Computed values

At the optB88-vdW level, BaN<sub>6</sub> (Fddd) (remark: doubtful) shows a hole mass (harmonic mean over directions) of 4.433 m_e.
At the DFT (PBEsol) level, Rb4ClBr3 (Pm-3m) (remark: without LO-TO splitting) shows a highest zone-center phonon of 97 cm-1.
At the vdW-DF-C09 level, LuLaN<sub>2</sub> (R-3m) (remark: doubtful: it includes the strain energy of another functional's geometry) shows a formation energy of -1.92 eV/atom.
According to DFT (PBEsol), Mg2NbN3 (Cmcm) has a mean electronic relative permittivity of 6.769 and a long-wavelength refractive index (mean over directions) of 2.602.